Simulation summary

When orthorhombic Pca2₁ HfO$_2$ with Zr on 25% of cation sites, the dopants ordered in consecutive neighbouring cation planes perpendicular to the polar phase's a axis (σ = 0, Hf$_{24}$Zr$_8$O$_{64}$ supercell) is calculated with DFT (PBEsol), the lattice constant a is 5.235 Å, the lattice constant b is 5.026 Å and the lattice parameter c is 5.048 Å.

We ran r2SCAN meta-GGA on a freestanding 1.93 nm thick membrane with (001) surface orientation, made of titanium trialuminide (space group I4/mmm, #139) (D022 structure, 9 atomic layers, both faces Al-terminated, 300 K, current along [010]) (remark: not checked against measurements) and found that its width-normalised ballistic conductance for a chemical potential shift of -0.2 eV is 10.1 G₀/nm, its width-normalised ballistic conductance for a chemical potential shift of -0.1 eV is 9.31 G₀/nm, its width-normalised ballistic conductance for a chemical potential shift of +0.1 eV is 9.04 G₀/nm and its width-normalised ballistic conductance for a chemical potential shift of +0.2 eV is 9.67 G₀/nm.

When an ordered monolayer of the carboxylic acid C11H5F17O2 (R-COOH → RCOO* + H*, R = 1H,1H,2H,2H-perfluorodecyl, H* on a surface anion) on clean (001) surface of monoclinic HfO$_2$ (molecular coverage 3.79 nm⁻², 1 per periodic cell) is calculated with r2SCAN+rVV10 on rev-vdW-DF2 geometries (remark: not checked against measurements; includes a rearrangement of the surface), the reaction energy per molecule relative to the uncoated surface and gas-phase molecules (negative = favorable) is -3.53 eV.

We ran HSE06 on r2SCAN geometries on an O atom (neighbours Ga at 1.83 Å (which has 3 O), Ga at 1.86 Å (4 O), Zn at 1.99 Å (4 O); 2.99 Å from the defect) at an O vacancy (charge +1; the missing O was bonded to 3 Ga; nearest metals Ga at 1.8 Å, Ga at 2.4 Å, Ga at 2.8 Å, Ga at 2.9 Å and Ga at 3.1 Å) in amorphous oxide with a metal composition of In:Ga:Zn = 1:4:1 (remark: a learned potential made the glass; this form is never the stable one in HSE06) and found that its s-like net spin within the atom's PAW radius is 0.006 electrons and its n$_p$↑ − n$_p$↓ within the atomic PAW sphere is 0.053 electrons.

When a vacancy of N next to interstitial H in wurtzite AlN (space group P63mc) (charge +1, spin 1/2, about C1 symmetry, nucleus: N with 4 Al at 1.85 to 1.90 Å, 1.85 Å from the atom with the most spin, mean of 2 alike) is calculated with DD-PBE0 on HSE06 geometries (remark: this charge is never the stable one; the sign means little, as η is near 1), the ¹⁴N nuclear quadrupole coupling constant is 0.15 MHz.

When the dissociation of adsorbed MoF into adsorbed Mo and F on Si-terminated tetragonal MoSi$_2$(112) is calculated with rev-vdW-DF2, the d$_{TS}$(Mo-F), breaking bond is 2.05 Å, the ν$_{imag}$ of the transition state (magnitude, slab frozen) is 169 cm^-1, the net Bader charge of the adsorbate at the transition state is -0.34 e and the ZPE correction to the forward barrier is -0.01 eV.

When an isolated W atom on unsupported graphene with a carbon divacancy (initial adsorption site, periodic layer of 70 atoms per supercell) is calculated with r2SCAN+rVV10, the WF, atom side is 4.07 eV.

We ran r2SCAN+rVV10 on wurtzite-type Al$_{0.75}$Sc$_{0.25}$N containing Si at 6.25% of cation sites and charge-balancing cation vacancies at 2.08% of cation sites (σ = 0, monodomain, single SQS configuration, Al$_{32}$Sc$_{12}$Si$_3$N$_{48}$) (remark: not checked against measurements) and found that its C$_{11}$ is 324 GPa, its C$_{12}$ is 145 GPa, its C$_{13}$ is 119 GPa, its C$_{33}$ is 241 GPa and its C$_{44}$ is 101 GPa.

We ran ωB97M-V//ωB97X-D3(BJ) on the gas-phase dissociation ZnEt(NHtBu)⁻ → Zn(NHtBu)⁻ + C2H5 (remark: not checked against measurements; the ion is at best metastable) and found that its 0 K dissociation energy is 1.37 eV.

We ran r2SCAN + T-matrix and Boltzmann transport on lithium at the gallium position in ZB gallium arsenide (q = -2, defect density 1×10²⁰ cm⁻³, without phonon-carrier scattering) (remark: this method missed its lab check on dopants that give free carriers; the change in the bonds probably reaches beyond the atoms calculated) and found that its average defect scattering rate of 0.5 THz phonons from mass contrast alone is 0.0086 ns⁻¹, its average defect scattering rate of 1 THz phonons from mass contrast alone is 0.15 ns⁻¹, its average defect scattering rate of 1.5 THz phonons from mass contrast alone is 0.91 ns⁻¹, its average defect scattering rate of 2 THz phonons from mass contrast alone is 4.9 ns⁻¹, its average defect scattering rate of 3 THz phonons from mass contrast alone is 40 ns⁻¹ and its average defect scattering rate of 4 THz phonons from mass contrast alone is 14 ns⁻¹.

We ran HSE06 hybrid DFT on LiCaSn (space group P$\bar{6}$m2, #187) (crystal structure from r2SCAN) and found that its product of bulk resistivity and electron mean free path for current along a, with constant mean free path is 31.4 ×10⁻¹⁶ Ω m², its ρ₀λ product along c (constant mean free path approximation) is 45.2 ×10⁻¹⁶ Ω m² and its ρλ product (constant mean free path, from the direction-averaged conductivity) is 34.9 ×10⁻¹⁶ Ω m².

We ran HSE06 (partly with r2SCAN force constants) + T-matrix and Boltzmann transport on carbon at the oxygen position in cubic indium oxide (q = -1, 1 unpaired spin, defect density 1e20 cm⁻³, without phonon-carrier scattering) (remark: the same calculation in r2SCAN missed its lab check on dopants that give free carriers; the defect's scattering is probably a little low; leaves out scattering by the defect's spin or reorientation; the change in the bonds probably reaches beyond the atoms calculated) and found that its 300 K lattice thermal conductivity with phonon MFPs boundary-limited to 20 nm is 3.55 W/(m K), its 300 K lattice thermal conductivity with phonon MFPs boundary-limited to 100 nm is 5.69 W/(m K) and its 300 K lattice thermal conductivity with phonon MFPs boundary-limited to 1000 nm is 9.30 W/(m K).

We ran harmonic transition-state theory on r2SCAN+rVV10//rev-vdW-DF2 on the surface reaction SiCl$_2$OC(CH$_3$)(CHC(CH$_3$)(O))(ads) → acac(ads) + SiCl$_2$(ads) on CsCl-type RuSi(110) with Ru/Si termination (acac: acetylacetonate) (remark: the same calculation in rev-vdW-DF2 missed its lab check on barriers) and found that its log10 k$_{fwd}$ (s⁻¹) at 200 °C is -0.2, its log10 k$_{fwd}$ (s⁻¹) at 300 °C is 2.1, its log10 k$_{fwd}$ (s⁻¹) at 400 °C is 3.7 and its log10 of the reverse rate constant in s⁻¹ at 300 °C, per site at unit coverages is 8.3.

We ran scalar-relativistic r2SCAN on the Ca–Ga pair (neutral atoms, isolated) (lowest of the calculated electronic states) and found that its E$_{HOMO}$ at R = 1.8 Å is -3.39 eV, its E$_{HOMO}$ at R = 2 Å is -3.53 eV, its E$_{HOMO}$ at R = 2.2 Å is -3.72 eV, its E$_{HOMO}$ at R = 2.4 Å is -3.56 eV and its E$_{HOMO}$ at R = 2.6 Å is -3.35 eV.

When the reaction [C5H7O2]* + Mo(MeCp)(CO)2(NO) → [C5H7O2]Mo(MeCp)(CO)(NO)* + CO (Mo(MeCp)(CO)2(NO) = dicarbonyl(methylcyclopentadienyl)(nitrosyl)molybdenum) at a full inhibitor layer of acetylacetone (enol) (bound by Hacac + NH2* → C5H7O2* + NH3; 3.4 per nm²) on amorphous Si3N4 with 4.3 NH2 and 4.3 NH per nm² (1.16 nm² cell) is calculated with optB88-vdW//r2SCAN+rVV10 (remark: not checked against measurements; from a constrained structure, not a true saddle; its edge-sharing tetrahedra may be unusually reactive; one patch of a glass that a learned potential made; the slab has a lower form), the saddle-point energy relative to the isolated reactants is 0.81 eV and the activation barrier from the adsorbed state is 1.63 eV.

We ran r2SCAN+rVV10 on the reaction O-H* + MoCl5 → O-MoCl4* + HCl at a full inhibitor layer of bis(dimethylamino)dimethylsilane (bound by SiMe2(NMe2)2 + H* → SiC4H12N* + C2H7N; 1.8 per nm²) on amorphous Al$_2$O$_3$ film surface with an areal OH density of 7.2/nm² (1.11 nm² supercell) (remark: not checked against measurements; one patch of a glass that a learned potential made; the slab has a lower form; the top may be a constrained point on the way into the layer) and found that its saddle-point energy relative to the isolated reactants is -0.47 eV and its E$_{TS}$(inhibited) − E$_{TS}$(uninhibited), each at its best site is 0.85 eV.